crystal, space group, system, functional, remark, result
Ru2Si, Pnma, stoichiometric crystal, RPBE + transition-state theory with r2SCAN vibrations, the same calculation in r2SCAN missed its lab check on diffusion in compounds; a lower path may exist, Arrhenius activation energy at 300 °C of the net-transport (not tracer) diffusivity of whole formula units (along b) 3.37 eV; log10 of the net-transport (not tracer) diffusivity of whole formula units in cm²/s at 100 °C (along b) -46.1; log10 of the net-transport (not tracer) diffusivity of whole formula units in cm²/s at 300 °C (along b) -30.3; log10 of the net-transport (not tracer) diffusivity of whole formula units in cm²/s at 400 °C (along b) -25.9
low-density a-InGaZnO4 (ρ = 5.53 g/cm³), -, "O atom (bonded to 1 In and 2 Ga; to 1 In, 2 Ga and 1 Zn without the defect; 3.42 Å from the defect) at an O vacancy (charge 0; the missing O was bonded to 2 In and 1 Ga; nearest metals Ga at 1.2 Å, In at 1.8 Å, In at 2.6 Å, Ga at 3.3 Å and Zn at 3.6 Å)", HSE06 on r2SCAN geometries, such values missed their lab check; a learned potential made the glass, quadrupole coupling C_Q of ¹⁷O 6.14 MHz
the gas-phase reaction BHF2 → BHF + F, -, -, PBE0-D3(BJ), not checked against measurements, bond dissociation enthalpy at 298 K 702.9 kJ/mol; reaction entropy at 298 K and 1 bar 142 J/(mol K)
Mo(110) with adsorbed BHI, -, -, RPBE//rev-vdW-DF2, "the same calculation in rev-vdW-DF2 missed its lab check; some starts fell apart, so it may be short-lived", "formation energy (against BH3(g), HI(g) and H2(g)) -2.54 eV"
B27 titanium monosilicide, -, -, r2SCAN+SOC, not checked against measurements, "product ρλ of resistivity and mean free path (constant mean free path, along a) 32.5 ×10⁻¹⁶ Ω m²; product ρλ of resistivity and mean free path (constant mean free path, along b) 29.9 ×10⁻¹⁶ Ω m²; product ρλ of resistivity and mean free path (constant mean free path, along c) 32.2 ×10⁻¹⁶ Ω m²; product ρλ of resistivity and mean free path (constant mean free path, averaged over directions) 31.5 ×10⁻¹⁶ Ω m²"
an isolated pair of neutral Ag and Ta atoms, -, "lowest electronic state found, spin-unrestricted", scalar-relativistic r2SCAN, -, net number of unpaired spins (0.9 Å apart) 4; net number of unpaired spins (1 Å apart) 4; net number of unpaired spins (1.1 Å apart) 4; net number of unpaired spins (1.2 Å apart) 4; net number of unpaired spins (1.3 Å apart) 4; net number of unpaired spins (1.4 Å apart) 4
silicon (100) surface in the 2×1 reconstruction with one hydrogen atom bonded to each dimer atom, -, "Br atom (in Br3Hf; bonded to Hf; one of 3 alike) of the adsorbed product of the step Si-H* + HfBr4 → Si-HfBr3* + HBr, coverage = 0.85/nm2", r2SCAN+rVV10, the product may have lower forms, bond length Br-Hf 2.44 Å; height above the adsorbate-free surface's top heavy atom 3.1 Å
amorphous Al2O3 with 7.2 OH per nm², -, "reaction Mo(MeCp)(CO)2(NO) → Mo(MeCp)(CO)(NO)* + CO (Mo(MeCp)(CO)2(NO) = dicarbonyl(methylcyclopentadienyl)(nitrosyl)molybdenum) at a full inhibitor layer of acetylacetone (enol) (bound by Hacac + OH* → C5H7O2* + H2O; 3.6 per nm²), less one molecule per cell,, 1.11 nm² cell, gas at 10 Pa", transition-state theory on ωB97M-V//r2SCAN+rVV10, not checked against measurements; one patch of a glass that a learned potential made; the slab has a lower form; with estimated vibrations, "log10 of the net rate per site in s⁻¹, ignoring competing reactions (150 °C) -16.2; log10 of the net rate per site in s⁻¹, ignoring competing reactions (250 °C) -13.6; log10 of the net rate per site in s⁻¹, ignoring competing reactions (350 °C) -11.9"